Simulation summary

r²SCAN+rVV10 run on clean Si₀.₂₅Ge₀.₇₅(001)(2×1), band of the symmetric P-H stretch of PH2 bonded to Si (one mode per cell) at the reacting site after the step PH3(g) → PH2* + H* (at the two atoms of one dimer (bare Si and bare Si)), supercell cross-section 2.5 nm² (remark: not checked against measurements; the product may have lower forms) finished: infrared intensity (per cell, field normal to the surface) = 0.7 km/mol
PBEsol run on bare Ru(0001), band of the bend of CH bonded to two C and Ru (mixed with the C-C stretch of CH bonded to two C and Ru; C-C stretch of CH bonded to two C; the 4th highest in wavenumber of 6 such; 2 modes per cell) at the reacting site before the step C5H5* + H* → CpH (earlier: CpH dissociates at a bond to H), 1.0 nm² cell (remark: such values missed their lab check in r2SCAN+rVV10) finished: harmonic wavenumber (intensity-weighted mean) = 926 cm-1
PBEsol ΔSCF on r²SCAN+rVV10 geometries run on non-crystalline HfO₂ carrying 6.7 OH per nm² of surface, Si atom (in a molecule with no bond to the surface; bonded to N and 3 C; one of 2 alike) of intact adsorbed SiMe3(NHSiMe3), adsorbed at an areal density of 0.84/nm² (remark: not checked against measurements; one small patch, and a learned potential made the glass) finished: core-level Si 2p3/2 binding-energy shift (relative to Si bonded to N and 3 C in gaseous SiMe3(NHSiMe3)) = -0.49 eV
r²SCAN molecular dynamics run on bare (0001) surface of β-Si₃N₄ in a reconstructed form, one impact of a neutral 15 eV Ar atom, impinging along the normal 0.1 Å from the top atom (N), path 0.10 Å from N at the top and 1.47 Å from Si sunk 0.6 Å below the top, 0 K substrate, depth positive below the host's top atom, negative above (remark: one trajectory, not a mean) finished: kinetic energy of the projectile (at 111.8 fs) = 3.30 eV, kinetic energy of the projectile (at 125.8 fs) = 4.13 eV, kinetic energy of the projectile (at 139.8 fs) = 4.46 eV, kinetic energy of the projectile (at 153.8 fs) = 4.52 eV